Calculated properties

NiSi(010) (Pnma, b < a and b < c) with 3.5 N atoms per nm² adsorbed on the clean surface, removal of one surface atom as Ni(g), surface unit cell of 1.13 nm²; RPBE//r²SCAN+rVV10 (remark: not checked against measurements; a rebuilt layer, which a real surface needn't reach; an upper bound; the starting surface has a lower form); removal energy (at the easiest site found, with any ligands taken from the surface) 5.48 eV